Computed values

At the r²SCAN level, monoclinic MgAu₂F₈ in P2₁/c (at T = 300 K) shows a κ-weighted median phonon group velocity for transport along the least conductive direction of 0.89 km/s and a median lifetime of heat-carrying phonons along the direction of lowest thermal conductivity of 9.4 ps.
According to PBEsol on HSE06 bands, electrons in the conduction band of chalcopyrite cadmium tin phosphide in I4̄2d has a highest phonon energy ħω_max of 44 meV.
At the HSE06 level, rhombohedral NH₄MnAs₃S₆ in R3 shows a high-frequency dielectric constant of 5.55, a refractive index of 2.36, an optical anisotropy Δn of 0.233, a sub-gap reflectivity R of 0.163 and an electronic polarizability of 39.6 Å³ per formula unit.
At the r²SCAN level, orthorhombic Tb₂GeB₂O₈ in Pbcn (at T = 600 K) shows a median phonon MFP for thermal transport of 20 nm, a median speed of heat-carrying phonons of 2.6 km/s and a median relaxation time τ of the heat carriers of 7.1 ps.